polar orthorhombic (Pca21) ZrO₂ with Sc on 6.25% of the cation sites and W on 3.12% of the cation sites, no applied stress, Zr₂₉Sc₂WO₆₄ quasirandom supercell (one configuration), homogeneous reversal via polar-spacer layer interchange by DFT-PBEsol (remark: not checked against measurements) → energy of the switched state referenced to the as-built state, dopants staying on the same sites 1.3 meV per formula unit, c-axis spontaneous polarization, half the polarization change on switching 53.8 μC/cm2
polar orthorhombic (Pca21) HfO₂ with Y on 6.25% of the cation sites and W on 3.12% of the cation sites, no applied stress, Hf₂₉Y₂WO₆₄ quasirandom supercell (one configuration), homogeneous reversal via polar-spacer layer interchange by DFT (r2SCAN) (remark: not checked against measurements) → energy of the switched state referenced to the as-built state, dopants staying on the same sites 1.0 meV per formula unit, c-axis spontaneous polarization, half the polarization change on switching 51.3 μC/cm2